Formula	Case	Functional	Remark	Result
hydroxylated alpha-phase Al2O3 (0001) with 15.3 × 10¹⁴ bridging OH groups per cm²	Si atom (in C6H15O3Si; bonded to 3 O, and to O of the surface) of the adsorbed product of the step O-H* + Si(OEt)4 → O-Si(OEt)3* + EtOH, surface coverage 0.73 nm⁻²	HSE06 ΔSCF on r²SCAN+rVV10 geometries	not checked against measurements; the product may have lower forms	core-level Si 2p3/2 binding-energy shift (relative to Si bonded to 4 O in gaseous Si(OEt)4) -0.71 eV
isolated slab with 6 metal-atom layers built from bulk ferroelectric Pca21 Hf0.5Zr0.5O2 in the (111) orientation	polar along c, Hf and Zr ordered in alternate layers, positive face carrying 1 extra OH⁻ and negative face 1 extra H⁺ per 45 Å²	r²SCAN+rVV10	not checked against measurements; sensitive to the arrangement of H; the k-mesh can miss a band edge	surface ionization energy at the positive end of the polarization 6.58 eV; ionisation energy I of the surface with negative bound charge 5.94 eV; P+ surface electron affinity 2.53 eV; depth of the conduction band minimum below the vacuum level of the negative polar face 1.89 eV; theoretical band gap E_g (counting any surface states) 4.06 eV
gas-phase reaction MgCpBr → MgCp + Br	-	a collision-limit estimate on ωB97M(2)//PBE0-D3(BJ)	not checked against measurements	log10(k∞,max/s⁻¹) at 200 °C -28.4; log10(k∞,max/s⁻¹) at 300 °C -20.5; log10(k∞,max/s⁻¹) at 400 °C -15.0
tetragonal (P42/nmc) HfO2:Lu with Lu at a cation-site fraction of 18.8% and compensating V_O at an O-site fraction of 4.69%	stress-free, Hf26Lu6O61 SQS supercell, one configuration	r²SCAN+rVV10	not checked against measurements; the tetragonal cell is distorted, and is tetragonal only on average; nearer to cubic than to tetragonal	orientationally averaged ε_∞ 4.60